First-principles data

Formula; System; Method; Remark; Initial-state Ga 1s core-level binding energy shift relative to the Ga average in the defect-free film [eV]; Initial-state contribution to the Ga 1s binding energy shift, referenced to the same atom with no defect present [eV]
amorphous Ga2O3; "Ga atom (neighbours O at 1.82, 1.85, 1.88 and 1.97 Å; nearest metal Ga at 2.82 Å; 2.32 Å from the defect) at an O vacancy (charge +2; the missing O was bonded to 4 Ga; nearest metals Ga at 2.1 Å, Ga at 2.1 Å, Ga at 2.3 Å, Ga at 2.4 Å and Ga at 3.1 Å)"; r2SCAN; "not checked against measurements; a learned potential made the glass; without the cell's charged background, about 0.2 eV higher per unit of positive charge; with the core hole its sign may differ"; 0.79; 0.72
amorphous Ga-Zn oxide (Ga:Zn = 1:1); "Ga atom (bonded to 4 O; 3.35 Å from the defect) at an O vacancy holding two H (charge 0; as two H on metals; the missing O was bonded to 2 Ga and 1 Zn; nearest metals Ga at 1.8 Å, Zn at 2.0 Å, Zn at 3.0 Å, Zn at 3.1 Å and Ga at 3.2 Å)"; r2SCAN; "not checked against measurements; a learned potential made the glass; includes a lasting rearrangement of the glass; with the core hole its sign may differ"; -0.09; -0.06
amorphous In-Ga-Zn oxide (In:Ga:Zn = 3:1:1); "Ga atom (bonded to 5 O; 2.97 Å from the defect) at interstitial H (charge -1; as a hydroxyl; nearest metals Zn at 2.6 Å, In at 2.9 Å, In at 2.9 Å, Ga at 3.0 Å and In at 3.1 Å)"; r2SCAN; "not checked against measurements; a learned potential made the glass; it may ionize in a larger cell; metals trap two of the electrons, and in HSE06 such forms are almost never as stable as charge +1; without the cell's charged background, about 0.2 eV higher per unit of positive charge; with the core hole its sign may differ"; 0.17; 0.02
amorphous Ga-Zn oxide (Ga:Zn = 5:1); "Ga atom (bonded to 4 O; 3.88 Å from the defect) at interstitial H (charge +1; as a hydroxyl; nearest metals Ga at 2.3 Å, Zn at 2.4 Å, Zn at 2.8 Å, Ga at 3.0 Å and Ga at 3.3 Å)"; r2SCAN; "not checked against measurements; a learned potential made the glass; without the cell's charged background, about 0.2 eV higher per unit of positive charge; with the core hole its sign may differ"; -0.23; 0.11